## PdRh2Mo in Pmmn, No. 59
DFT (r2SCAN) results
field gradient Vzz (Mo): 2.41 ×10²¹ V/m²
field gradient's asymmetry (Mo): 0.30
quadrupole coupling size (Mo): 1.28 MHz
highest NQR line (Mo): 0.378 MHz
field gradient Vzz (Rh): -1.91 ×10²¹ V/m²
field gradient's asymmetry (Rh): 0.74